First-principles data

We ran r2SCAN+rVV10 on the reaction CH3* → CH3(g) (desorption of a radical) at a surface Ga atom on otherwise clean GaP(110) (a neighbouring P bears nothing, 1.25 nm² cell) (remark: not checked against measurements) and found that its desorption energy is 1.27 eV.
When the reaction CH3* → CH3(g) (desorption of a radical) at a surface Al atom on otherwise uncovered (110) surface of AlSb (with a bare neighbouring Sb atom, 1.61 nm² surface cell) is calculated with RPBE//r2SCAN+rVV10 (remark: not checked against measurements), the desorption energy is 1.48 eV.